{"formula": "gaseous W(vinyl)Cl5⁻", "case": "doublet, anion of: pentachloro(vinyl)tungsten", "xc": "ωB97X-D3(BJ)", "largest Cl–W–Cl bond angle [deg]": 176}
{"formula": "gaseous W(iPr)Cl5⁻", "case": "doublet, anion of: pentachloro(isopropyl)tungsten", "xc": "ωB97X-D3(BJ)", "largest Cl–W–Cl bond angle [deg]": 174}